Within PBEsol, rhombohedral B₄PAs₂Sb (space group R3m, No. 160) (+0.5% equibiaxial strain in (11-20)) is found to have an energy relative to the unstrained cell of 0.744 meV/atom and a mean in-plane stress, positive in tension of 1.681 GPa.
Within LDA, trigonal GaGeO₃ (space group P-31m, No. 162) (uniaxially strained by -2.4% along [11-20]) is found to have an energy relative to the unstrained cell of 5.011 meV/atom and a uniaxial stress, positive in tension of -5.453 GPa.